{"compound": "CuTiGe", "space_group": "Pnma, no. 62", "system": "(010)-oriented surface, 7.6 Å film", "method": "HSE", "vacuum work function [eV]": 4.31}
{"compound": "MoAl", "space_group": "P4/nmm, no. 129", "method": "HISS", "computed bandgap [eV]": 0.00}
{"compound": "vanadium sesquioxide (V2O3)", "space_group": "C2/m, no. 12", "method": "HSE", "remark": "doubtful: it includes the strain energy of another functional's geometry", "formation energy from the elements [eV/atom]": -2.30, "measured": "V2O3 (R-3c): formation enthalpy = -1210 kJ/mol (298 K)"}
{"compound": "Ca2VMnO7", "space_group": "Cm, no. 8", "method": "r²SCAN", "maximum atom-resolved spin moment [μ_B]": 1.507}
{"compound": "MgLaCu2Ga2", "space_group": "P-3m1, no. 164", "system": "(11-20)-oriented surface, 8.5 Å film", "method": "r²SCAN", "surface energy γ [J m⁻²]": 1.20}
{"compound": "InAsS4", "space_group": "I-4, no. 82", "system": "point defect Ge(As), 1 in 5", "method": "GGA-PBEsol", "remark": "doubtful: the moment doesn't fit the electron count, so bands are partly filled on this k-mesh", "computed widest gap in the density of states around EF [eV]": 1.679, "computed E_LUMO − E_HOMO [eV]": 0.000}
{"compound": "ReWCr10", "space_group": "P-1, no. 2", "method": "r²SCAN", "D_calc [g/cm3]": 10.20, "average nearest-neighbor distance ⟨dNN⟩ [Å]": 2.466, "a-axis lattice constant [Å]": 4.785, "unit-cell edge length b [Å]": 5.787, "cell parameter along the c axis [Å]": 6.306, "average bond length from W to its 14 closest atoms [Å]": 2.691}
{"compound": "iron vanadate (FeVO4)", "space_group": "I-4m2, no. 119", "system": "neutral antisite vanadium on the iron sublattice, 24-atom cell", "method": "HSEsol", "computed widest gap in the density of states around EF [eV]": 1.808, "computed E_LUMO − E_HOMO [eV]": 0.458, "net spin magnetization integrated over the cell [μ_B]": 5, "maximum atom-resolved spin moment [μ_B]": 3.939, "measured": "undoped FeVO4 (phase I, P-1): band gap = 2.1 eV"}
{"compound": "Mg6InAl", "space_group": "P4/mmm, no. 123", "system": "neutral point defect V(Mg) (next to 4 Al and 8 Mg), 32-atom cell", "method": "r²SCAN", "N(E) within ~0.4 eV of EF [states/eV per atom]": 0.402}
{"compound": "Pd5CuAs", "space_group": "P4/mmm, no. 123", "system": "neutral point defect V(Pd) (11-fold site), 28-atom cell", "method": "AM05", "N(E) within ~0.4 eV of EF [states/eV per atom]": 0.628}
{"compound": "Zr4TaS10", "space_group": "C2/m, no. 12", "system": "sheet, 2 layers", "method": "rVV10", "vacuum work function [eV]": 5.47}
{"compound": "MoNi2Al", "space_group": "P4/mmm", "system": "(110) surface, 5.7 Å film", "method": "WC", "computed bandgap [eV]": 0.00}
{"compound": "CuAl4", "space_group": "I4/mmm", "system": "(110) surface, 4.0 Å film", "method": "GGA-PBEsol", "vacuum work function [eV]": 4.51}
{"compound": "Li3ClI2", "space_group": "Imm2, no. 44", "system": "point defect Br(I), 1 in 10", "method": "GGA-PBEsol", "energy of substitution [eV]": -0.57}
{"compound": "Ba2Cu4GeSb3", "space_group": "P-4m2, no. 115", "system": "neutral point defect V(Cu) (site 1 of 3), 30-atom cell", "method": "HSE12", "N(E) within ~0.4 eV of EF [states/eV per atom]": 0.303}
{"compound": "Hf2CrSi2", "space_group": "P4/mbm, no. 127", "system": "point defect W(Cr), 1 in 6", "method": "r²SCAN", "energy of substitution [eV]": -0.57}
{"compound": "ScPdIn5", "space_group": "P4/mmm, no. 123", "system": "neutral point defect V(Sc), 28-atom cell", "method": "r²SCAN", "N(E) within ~0.4 eV of EF [states/eV per atom]": 0.338}
{"compound": "RbNaO", "space_group": "P4/nmm, no. 129", "method": "r²SCAN", "a-axis lattice constant [Å]": 4.055, "cell parameter along the c axis [Å]": 6.493, "measured": "a = 4.093, c = 6.531 Å (anti-PbFCl)"}
{"compound": "K2HgTe2", "space_group": "Ibam, no. 72", "system": "point defect Sb(Te), 1 in 12", "method": "r²SCAN+rVV10", "remark": "doubtful: it includes the strain energy of another functional's geometry", "energy of substitution [eV]": 1.66}
{"compound": "Zr5TiC6", "space_group": "C2/m, no. 12", "system": "(100)-oriented surface, 6.9 Å film", "method": "PET-OMAD-S (machine-learned potential)", "surface energy γ [J m⁻²]": 1.73}
{"compound": "Ca3N2", "space_group": "P-3m1", "method": "TASK", "computed bandgap [eV]": 2.84, "measured": "Ca3N2 (α, anti-bixbyite, Ia-3): band gap = 1.55 eV"}
{"compound": "Sc3Ir2In3", "space_group": "P-62m", "system": "(10-10) surface, 12.8 Å film", "method": "BEEF-vdW", "remark": "doubtful: it includes the strain energy of another functional's geometry", "surface energy γ [J m⁻²]": 1.45}
{"compound": "CaAs2", "space_group": "Pnma, no. 62", "system": "(001)-oriented surface, 20.7 Å film", "method": "LDA", "remark": "doubtful: it includes the strain energy of another functional's geometry", "surface energy γ [J m⁻²]": 0.82}
{"compound": "RuRh4", "space_group": "C2/m, no. 12", "system": "neutral point defect V(Rh), 30-atom cell", "method": "HSE", "N(E) within ~0.4 eV of EF [states/eV per atom]": 0.913}
{"compound": "Y4Al2O", "space_group": "I4/mmm, no. 139", "system": "(100)-oriented surface, 9.1 Å film", "method": "LDA", "remark": "doubtful: it includes the strain energy of another functional's geometry", "surface energy γ [J m⁻²]": 1.26}
{"compound": "Zn2In3", "space_group": "P4/mbm, no. 127", "system": "(100)-oriented surface, 14.4 Å film", "method": "r²SCAN+SOC", "surface energy γ [J m⁻²]": 0.48}
{"compound": "Ti2MnPt2PdAl2", "space_group": "P-4m2", "system": "neutral Pt vacancy (next to 4 Al, 4 Mn and 4 Ti), 32-atom cell", "method": "HISS", "N(E) within ~0.4 eV of EF [states/eV per atom]": 0.305}
{"compound": "BaPb3O4", "space_group": "Pm, no. 6", "method": "MVS", "orientationally averaged effective hole mass (harmonic average) [m₀]": 1.074}
{"compound": "bismuth indate (BiInO3)", "space_group": "Pna21, no. 33", "system": "(100)-oriented surface, 6.0 Å film", "method": "HSE", "E_vac − E_VBM [eV]": 6.83}
{"compound": "YPd7Si2", "space_group": "I4/mmm, no. 139", "system": "(100)-oriented surface, 6.0 Å film", "method": "HSE12", "N(E) within ~0.2 eV of EF [states/eV per atom]": 0.255}
{"compound": "A15 Mo3Al", "space_group": "Pm-3n, no. 223", "method": "GGA-PBEsol", "N(E) within ~0.4 eV of EF [states/eV per atom]": 0.442}
{"compound": "CuSnBiTe3", "space_group": "P21/m, no. 11", "method": "r²SCAN", "formation energy from the elements [eV/atom]": -0.16}